Simulation summary

compound & case & theory & remark & activation energy of the reaction from the adsorbed state, from the local Arrhenius slope at 250 °C [eV] & base-10 logarithm of the Arrhenius A factor for reaction from the adsorbed precursor state in s⁻¹ at 250 °C & log10[k(250 °C)/s⁻¹] for the adsorbed precursor state reacting & log10 of the reactive sticking probability at 250 °C \\
\hline
bare (110) face of molybdenum & reaction Mo(CO)6 → Mo(CO)5* + CO* at a full inhibitor layer of butylamine (bound by BuNH2 → C4H10N* + ½ H2; 5.9 per nm²), 1.54 nm² surface unit cell, gas-phase pressure of 10 Pa & transition-state theory on r²SCAN+rVV10 & not checked against measurements; from a constrained structure, not a true saddle; the inhibitors move aside, over an unknown barrier; the top may be a constrained point on the way into the layer; with estimated vibrations & 2.91 & 9.4 & -18.6 & -32.3 \\